Computed values

At the r2SCAN on r2SCAN+rVV10 geometries level, the reaction Se-Se + H2 → Se-H + H-Se of one molecule with one Se-Se bond in GeSe$_{2}$ in non-crystalline form (at one 2.31 Å bond picked for a low transition state and for a low product, with the attacked Se bonded to 1 Se and 1 Ge, and the leaving Se to 1 Se and 1 Ge at an angle of 100° to the bond) (remark: not checked against measurements; a learned potential made the glass) shows an E(pre-reaction complex) − E(empty glass) − E(free molecule) of -0.02 eV.